DFT results

With Boltzmann equation in r²SCAN, we obtain for CuHg2AlTe4 (P2221) (temperature: 300) a BTE-calculated mean phonon thermal conductivity κph at 300 K using the r²SCAN functional of 0.62 W/(m K), a mean fractional phonon linewidth ⟨Γ/ω⟩ at T = 300 K from r²SCAN of 5.2 % and a fractional contribution of intermode tunnelling to κph at T = 300 K from the phonon Boltzmann equation in r2SCAN of 15.90 %.